* Ca7CoN6 (Pbcn): r²SCAN separation of the two highest valence bands in the VBM spin channel 0.00 eV
* tetragonal barium manganese tetrafluoride (BaMnF4) (I41/amd): r²SCAN+U separation of the two highest valence bands in the VBM spin channel 0.00 eV
* trigonal Ca1 Ce1 Cl6 Na1 (P-31c): r²SCAN+U separation of the two highest valence bands in the VBM spin channel 0.00 eV, energy offset to the valence-band maximum of the other spin channel 1.96 eV
* triclinic Br8 Cs1 H2 Pu1 (P-1): r²SCAN+rVV10 separation of the two highest valence bands in the VBM spin channel 0.00 eV